Computed values

Nb2W3Mo6 (C2/m), (100) surface, 14.2 Å film / DFT-LDA (remark: doubtful: it includes the strain energy of another functional's geometry) / surface energy: 3.4 J/m2
indium iodide (InI₂) (#52), (001) facet, 11.0-Å-thick slab / r2SCAN+SOC (remark: doubtful: it includes the strain energy of another functional's geometry) / surface energy: 0.0 J/m2
PdAu2Sn2Sb2 (C2/m), (010) surface, 10.6 Å film / DFT (PBEsol) / surface energy: 0.8 J/m2
Ta7Ir6 (R-3m), (10-11) surface, 4.5 Å film / HSE06 hybrid DFT (remark: doubtful: it includes the strain energy of another functional's geometry) / surface energy: 3.0 J/m2
Pt-Pd compound Pt₄Pd₃ (#71), (010) facet, 9.8-Å-thick slab / DFT-LDA (remark: doubtful: it includes the strain energy of another functional's geometry) / surface energy: 2.5 J/m2
lanthanum chromium sulfide (LaCrS₃) (#62), (001) facet, 19.4-Å-thick slab / optB88-vdW (remark: doubtful: it includes the strain energy of another functional's geometry) / surface energy: 1.1 J/m2
Pb₂SnS₂Te (#164), (11-20) facet, 6.4-Å-thick slab / DFT (PBEsol) / surface energy: 0.5 J/m2
Hf-Sn compound Hf₂Sn (#139), (001) facet, 19.2-Å-thick slab / vdW-DF-C09 (remark: doubtful: it includes the strain energy of another functional's geometry) / surface energy: 3.0 J/m2
lanthanum gallium silicide (La₃GaSi) (#11), (010) facet, 9.7-Å-thick slab / MS1 (remark: doubtful: it includes the strain energy of another functional's geometry) / surface energy: 0.9 J/m2
Mn₆Ge₂P (#189), (10-10) facet, 5.5-Å-thick slab / HSEsol (remark: doubtful: it includes the strain energy of another functional's geometry) / surface energy: 1.5 J/m2
Nb-Ru-Al compound Nb₃Ru₄Al (#123), (110) facet, 6.5-Å-thick slab / PET-MAD-S 1.6 (machine-learned potential) / surface energy: 2.3 J/m2
SrCa2Zn2Ga2 (R-3m), (11-20) surface, 11.2 Å film / r2SCAN+SOC (remark: doubtful: it includes the strain energy of another functional's geometry) / surface energy: 0.9 J/m2